DFT results

YRh/3C-SiC(001) Schottky junction | DFT-r2SCAN | interface energy 1.55 J/m²
Pnma BaCO3(100)/P-3m1 CaZn2P2(0001) heterojunction | r²SCAN+rVV10 with HSE06 band edges | valence offset (film less substrate) -2.97 eV | conduction offset (film less substrate) 1.80 eV